Calculated properties

At the r2SCAN level, In7Al28As12S2Sb21 in P1 (close pair) (remark: doubtful) shows an interaction energy of the pair (negative for attraction) of -0.341 eV. According to HSE06, triclinic Mn₇VB₈ in P1̄ (intermediate pair configuration) (remark: doubtful: it includes the strain energy of another functional's geometry) has an interaction energy of the pair (negative for attraction) of 0.081 eV.